| Formula | Symmetry | Theory | E − E(diamond structure) [meV per atom] |
|---|---|---|---|
| Si | Ia-3 | DFT-LDA | 120.3 |